DFT results

| Compound | Space group | Case | Method | Result |
|---|---|---|---|---|
| bixbyite In2O3 | - | In-site Y (Y_{In}), charge +1, spin 1/2, on the In site with 6 O at a mean 2.19 Å, about C2 symmetry, nucleus: In with 6 O at 2.15 to 2.18 Å, 2.15 Å from the atom with the most spin | HSE06 | ¹¹⁵In nuclear quadrupole coupling constant -79.5 MHz; EFG asymmetry parameter η 0.56; spin density integrated over the atom's Voronoi cell -0.013 electrons; spin-up minus spin-down s occupation in the atom's PAW sphere -0.010 electrons; atomic p spin population ρp (PAW sphere) -0.011 electrons; atomic d spin population ρd (PAW sphere) 0.003 electrons |
| InGaZnO4 | P2/m | antisite Zn on the Ga sublattice (Zn_{Ga}), Ga and Zn ordered in rows, charge 0, spin 1/2, about Cs symmetry, nucleus: In with 6 O at 2.15 to 2.25 Å, 3.15 Å from the atom with the most spin | r²SCAN on HSE06 geometries | ¹¹⁵In nuclear quadrupole coupling constant 184 MHz; spin density integrated over the atom's Voronoi cell -0.002 electrons |